Simulation summary

Task: estimate the r2SCAN+rVV10 shifted to the HSE06 gap result for CaGe$_3$Se$_4$ [Pm].
Answer: theoretical onset above band gap 0.14 eV, onset of direct absorption at 10 per μm 1.53 eV, direct absorption at 589 nm 27 per μm and efficiency of an ideal solar cell 0.5 μm thick by direct absorption 27.3 %

Q: What does r2SCAN+rVV10 shifted to the HSE06 gap give for C$_8$H$_6$Cl$_2$LiN$_2$O$_5$ [P$\bar{1}$]?
A: The theoretical onset above band gap is 0.01 eV, the onset of direct absorption at 10 per μm is 1.26 eV, the direct absorption at 589 nm is 0.00 per μm and the efficiency of an ideal solar cell 0.5 μm thick by direct absorption is 12.4 %.

Q: What does r2SCAN+rVV10 shifted to the HSE06 gap give for KYTeS [R3m]?
A: The theoretical onset above band gap is 0.95 eV, the onset of direct absorption at 10 per μm is 3.00 eV, the direct absorption at 589 nm is 0.00 per μm and the efficiency of an ideal solar cell 0.5 μm thick by direct absorption is 3.3 %.

Task: estimate the r2SCAN shifted to the HSE06 gap result for Hg$_2$GeSiP$_4$ [I$\bar{4}$].
Answer: theoretical onset above band gap 0.24 eV, onset of direct absorption at 10 per μm 2.35 eV, direct absorption at 589 nm 4.7 per μm and efficiency of an ideal solar cell 0.5 μm thick by direct absorption 26.7 %

Q: What does r2SCAN+rVV10 shifted to the HSE06 gap give for Sr$_2$CdBiAs [Cmc2$_1$]?
A: The theoretical onset above band gap is 0.26 eV, the onset of direct absorption at 10 per μm is 1.98 eV, the direct absorption at 589 nm is 13 per μm and the efficiency of an ideal solar cell 0.5 μm thick by direct absorption is 21.0 %.

Task: estimate the r2SCAN+rVV10 shifted to the HSE06 gap result for Cs$_2$RbAu$_3$Bi$_2$ [R$\bar{3}$m].
Answer: theoretical onset above band gap 0.37 eV, onset of direct absorption at 10 per μm 1.96 eV, direct absorption at 589 nm 21 per μm and efficiency of an ideal solar cell 0.5 μm thick by direct absorption 19.4 %

Q: What does r2SCAN shifted to the HSE06 gap give for LaNpN$_3$ [Imma]?
A: The theoretical onset above band gap is 0.55 eV, the onset of direct absorption at 10 per μm is 2.47 eV, the direct absorption at 589 nm is 0.36 per μm and the efficiency of an ideal solar cell 0.5 μm thick by direct absorption is 14.4 %.

Task: estimate the r2SCAN+U shifted to the HSE06 gap result for CaU$_2$O$_6$ [Immm].
Answer: theoretical onset above band gap 0.32 eV, onset of direct absorption at 10 per μm 3.01 eV, direct absorption at 589 nm 0.00 per μm and efficiency of an ideal solar cell 0.5 μm thick by direct absorption 6.9 %

Q: What does r2SCAN shifted to the HSE06 gap give for MnSn$_3$S$_6$ [P2$_1$/m]?
A: The theoretical onset above band gap is 0.11 eV, the onset of direct absorption at 10 per μm is 1.84 eV, the direct absorption at 589 nm is 14 per μm and the efficiency of an ideal solar cell 0.5 μm thick by direct absorption is 29.5 %.

Q: What does r2SCAN+rVV10 shifted to the HSE06 gap give for Ba$_2$P$_3$ [P2$_1$/c]?
A: The theoretical onset above band gap is 0.21 eV, the onset of direct absorption at 10 per μm is 2.06 eV, the direct absorption at 589 nm is 12 per μm and the efficiency of an ideal solar cell 0.5 μm thick by direct absorption is 25.6 %.

Task: estimate the r2SCAN shifted to the HSE06 gap result for Ba$_3$Sr$_2$Si$_2$N$_6$ [C2/c].
Answer: theoretical onset above band gap 0.60 eV, onset of direct absorption at 10 per μm 3.32 eV, direct absorption at 589 nm 0.00 per μm and efficiency of an ideal solar cell 0.5 μm thick by direct absorption 5.8 %

Q: What does r2SCAN shifted to the HSE06 gap + spin-orbit coupling give for FrRb$_3$Au$_4$ [R$\bar{3}$m]?
A: The theoretical onset above band gap is 1.04 eV, the onset of direct absorption at 10 per μm is 2.06 eV, the direct absorption at 589 nm is 12 per μm and the efficiency of an ideal solar cell 0.5 μm thick by direct absorption is 5.7 %.

Task: estimate the r2SCAN+rVV10 shifted to the HSE06 gap result for Br8 Rb1 Tl2 U1 [P2/m].
Answer: theoretical onset above band gap 0.04 eV, onset of direct absorption at 10 per μm 3.03 eV, direct absorption at 589 nm 5.5 per μm and efficiency of an ideal solar cell 0.5 μm thick by direct absorption 28.9 %

Task: estimate the r2SCAN+U shifted to the HSE06 gap result for perovskite ErMnO$_3$ (remark: 4f levels left out).
Answer: theoretical onset above band gap 0.77 eV, onset of direct absorption at 10 per μm 2.96 eV, direct absorption at 589 nm 0.021 per μm and efficiency of an ideal solar cell 0.5 μm thick by direct absorption 6.4 %

Task: estimate the r2SCAN+rVV10 shifted to the HSE06 gap result for GaSiTe$_3$ [C2/m].
Answer: theoretical onset above band gap 0.82 eV, onset of direct absorption at 10 per μm 1.97 eV, direct absorption at 589 nm 11 per μm and efficiency of an ideal solar cell 0.5 μm thick by direct absorption 11.4 %

Q: What does r2SCAN+rVV10 shifted to the HSE06 gap give for TlScSe$_2$ [R$\bar{3}$m]?
A: The theoretical onset above band gap is 1.47 eV, the onset of direct absorption at 10 per μm is 2.93 eV, the direct absorption at 589 nm is 0.059 per μm and the efficiency of an ideal solar cell 0.5 μm thick by direct absorption is 4.5 %.